Computed values

a-SiO2 with 4.1 OH/nm², etch step (*O)2SiF2 + HCl(g) → (*O)SiClF2 + *OH (HCl breaking the Si-O back bond; once the site has reacted with 1 HF), at a site where one Si atom starts bonded to F at 1.57, F at 1.58, O at 1.59, O at 1.61 Å, 1.45 nm² cell by r2SCAN+rVV10 (remark: one patch of a glass that a learned potential made; one site of one small amorphous model; the surface is metastable, as it has a lower form) -> Bader atomic charge of the reacting silicon atom in the transition-state structure 3.33 e, Bader atomic charge of the reacting oxygen atom in the transition-state structure -1.58 e, Bader atomic charge of the reacting chlorine atom in the transition-state structure -0.67 e, Bader atomic charge of the reacting hydrogen atom in the transition-state structure 0.60 e